When a neutral Zn vacancy (site 1 of 3) in tetragonal AlZn4Sr2Ge3 (space group P-4m2) (relative to the pure elements, supercell of 30 atoms) is calculated with r²SCAN, the formation energy is 1.0 eV. When a neutral Nb vacancy in cubic Nb3ScBa4O12 (space group Im-3m) (relative to the pure elements, supercell of 40 atoms) is calculated with rMS-RPBEl (remark: doubtful: it includes the strain energy of another functional's geometry), the formation energy is 5.1 eV.